First-principles data

tetragonal NaGaSnO$_{4}$ (space group I$\bar{4}$)
functional: DFT-PBEsol
elastic constant C13: 31.62 GPa
elastic constant C33: 37.65 GPa
elastic constant C44: 22.82 GPa
Poisson's ratio (Hill average): 0.302
longitudinal speed of sound in a polycrystal: 3.947 km/s
transverse speed of sound in a polycrystal: 2.100 km/s

hexagonal RbAlSi (space group P$\bar{6}$m2)
functional: WC
elastic constant C13: 4.45 GPa
elastic constant C33: 45.46 GPa
elastic constant C44: 12.00 GPa
Poisson's ratio (Hill average): 0.224
longitudinal speed of sound in a polycrystal: 4.916 km/s
transverse speed of sound in a polycrystal: 2.930 km/s

rhombohedral MgHg$_{2}$ZnSe$_{4}$ (space group R3m)
functional: HISS
elastic constant C13: 38.16 GPa
elastic constant C33: 96.42 GPa
elastic constant C44: 17.11 GPa
Poisson's ratio (Hill average): 0.344
longitudinal speed of sound in a polycrystal: 3.623 km/s
transverse speed of sound in a polycrystal: 1.765 km/s

hexagonal CoWN$_{2}$ (space group P6$_{3}$mc)
functional: DFT-PBEsol
remark: not the ground state
elastic constant C13: 106.3 GPa
elastic constant C33: 601.2 GPa
elastic constant C44: 66.50 GPa
largest spin moment on one atom: 1.913 μB
Poisson's ratio (Hill average): 0.291
longitudinal speed of sound in a polycrystal: 6.178 km/s